S₂Se₂SnTi in Cm, #8, (1,1) superlattice by r²SCAN+D3(BJ) => DOS near E_F (about ±0.4 eV) 0.223 states/eV per atom
GeLiLuPd in F4̄3m, #216 by SevenNet-0 (machine-learned potential) => v_L (polycrystal) 3.405 km s⁻¹, shear sound speed (polycrystalline) 1.141 km s⁻¹, Debye temperature (elastic) 151.2 K
AsCo₂Te₂, nanosheet, two monolayers stacked with a 180° twist, tellurium above cobalt by rVV10 => work function Φ 4.76 eV
CoMn₂RhZn₄ in P4/mmm, #123, (2,2) superlattice by DFT-PBEsol => cell volume per atom 12.8 Å^3/atom